Calculated properties

Calculations on Co3Pt2Al [P4/mmm] with GGA-PBEsol yield a ΔHf of -0.2 eV atom⁻¹.
With rVV10, we obtain for Bi2Sb4Se3Te6 [Cm] a ΔHf of -0.2 eV atom⁻¹.
Calculations on ordered LiAl0.25Ga0.75Se2 [I-4m2] with DFT-LDA (remark: doubtful: it includes the strain energy of another functional's geometry) yield a ΔHf of -0.9 eV atom⁻¹.
With GGA-PBEsol, we obtain for CrRh [Cmmm] a ΔHf of -0.1 eV atom⁻¹.
With GGA-PBEsol, we obtain for Rb2Pt3S4 [Fmmm] a ΔHf of -0.7 eV atom⁻¹.
With r²SCAN, we obtain for TiPd2In [P63/mmc] a ΔHf of -0.6 eV atom⁻¹.
Calculations on CdWSe4 [Pnc2] with AM05 (remark: doubtful: it includes the strain energy of another functional's geometry) yield a ΔHf of -0.1 eV atom⁻¹.
Calculations on Pb2TeS [Pmmm] with PET-OMat-S (machine-learned potential) yield a ΔHf of -0.4 eV atom⁻¹.
Calculations on Sb4SiSe4S4 [Imm2] with MS2 yield a ΔHf of -0.3 eV atom⁻¹.
With r²SCAN, we obtain for ordered Hf0.5Ti0.5TaSi [Pmc21] a ΔHf of -0.7 eV atom⁻¹.
Calculations on ordered K0.5Na0.5TaO3 [P4/mmm] with r²SCAN (remark: doubtful: two programs disagree under PBEsol) yield a ΔHf of -2.9 eV atom⁻¹.
Calculations on Nb5Se4 [I4/m] with GGA-PBEsol yield a ΔHf of -0.8 eV atom⁻¹.